Q: What does RPBE ΔSCF on r²SCAN+rVV10 geometries give for a surface Al atom (bonded to 7 Al, and to F of the adsorbate; 0.3 Å above the adsorbate-free surface's top heavy atom) beside reacted SF6 (split into F3S (with no bond to the surface) and 3 × F (on Al)) on pristine Al(111) (θ = 0.91 nm⁻²) (remark: its lab check passed, but had no case like this; other products may be lower)?
A: The Al 2p3/2 BE (vs. EF, one-point calibration to experiment) is 72.96 eV and the Al 2p3/2 BE shift from the substrate signal is 0.32 eV.

Task: estimate the HSE06 ΔSCF on r²SCAN+rVV10 geometries result for a surface Al atom (bonded to F and 3 N; 1.7 Å below the adsorbate-free surface's top heavy atom) beside reacted SiMe3Cl (split into C3H9Si (on F) and Cl (on Al)) on AlN(0001) with 3/4 ML of F (1 ML = one per top-layer Al atom) (θ = 1.00 nm⁻²) (remark: its lab check passed, but had no case like this; the slab has an unscreened polarization field; the slab's own field lowers the top's lines by roughly 0.55 eV against the substrate's; its calibration, in a metal, may not carry over; other products may be lower).
Answer: EB(Al 2p3/2) (adsorbate-free surface E_vac = 0, calibrated to one experimental line) 79.67 eV

Task: estimate the HSE06 ΔSCF on r²SCAN+rVV10 geometries result for an Al atom (bonded to 3 C, and to N of the surface) of intact adsorbed AlMe3 on Si3N4(10-10) (β phase, NH2: 4.5 nm⁻², NH: 4.5 nm⁻²) (θ = 0.76 nm⁻²) (remark: its lab check passed, but had no case like this; its calibration, in a metal, may not carry over).
Answer: EB(Al 2p3/2) (adsorbate-free surface E_vac = 0, calibrated to one experimental line) 76.45 eV

Task: estimate the HSE06 ΔSCF on r²SCAN+rVV10 geometries result for an Al atom (in C4H10Al; bonded to 2 C, and to Cl of the surface) of reacted AlEt3 (split into C4H10AlCl (with Cl from the slab, with no bond to the surface) and C2H5 (on Si)) on chlorine-passivated Si0.5Ge0.5(100)-2×1 surface (one Cl on each dimer atom) (θ = 0.82 nm⁻²) (remark: its lab check passed, but had no case like this; one random arrangement of the alloy; its calibration, in a metal, may not carry over; other products may be lower).
Answer: EB(Al 2p3/2) (adsorbate-free surface E_vac = 0, calibrated to one experimental line) 78.49 eV

Task: estimate the PBEsol ΔSCF on r²SCAN+rVV10 geometries result for an Al atom (bonded to H and 2 C, and to 2 O of the surface) of intact adsorbed AlHMe2 on hydroxylated m-HfO2(-111) with terminal and bridging OH coverages of 2.3 and 2.3 nm⁻² (θ = 0.76 nm⁻²) (remark: its lab check passed, but had no case like this; its calibration, in a metal, may not carry over; a bond of the surface opens).
Answer: EB(Al 2p3/2) (adsorbate-free surface E_vac = 0, calibrated to one experimental line) 78.00 eV

Q: What does RPBE ΔSCF on r²SCAN+rVV10 geometries give for an Al atom (in C2H5Al; bonded to C, and to 3 Pt of the surface) of reacted AlEt3 (split into C2H5Al (on Pt) and 2 × C2H5 (on Pt)) on pristine Pt(111) (θ = 0.94 nm⁻²) (remark: its lab check passed, but had no case like this; its calibration, in a metal, may not carry over; other products may be lower)?
A: The Al 2p3/2 BE (vs. EF, one-point calibration to experiment) is 72.36 eV.

Q: What does HSE06 ΔSCF on r²SCAN+rVV10 geometries give for an Al atom (bonded to 3 Cl, and to F of the surface) of intact adsorbed AlCl3 on Si(100)-(2×1), with one F on each dimer atom (coverage 0.85 per nm²) (remark: its lab check passed, but had no case like this; its calibration, in a metal, may not carry over; at best metastable, as a reacted form is lower)?
A: The EB(Al 2p3/2) (adsorbate-free surface E_vac = 0, calibrated to one experimental line) is 81.38 eV.

Task: estimate the r²SCAN ΔSCF on r²SCAN+rVV10 geometries result for an Al atom (bonded to 2 C and Cl, and to O of the surface) of intact adsorbed [AlMe2Cl]2 on α-cristobalite SiO2(101) with 4.9 single silanols per nm² (coverage 0.61 per nm²) (remark: its lab check passed, but had no case like this; partly dissociated, with a bond stretched by over 18%; its calibration, in a metal, may not carry over).
Answer: EB(Al 2p3/2) (adsorbate-free surface E_vac = 0, calibrated to one experimental line) 79.48 eV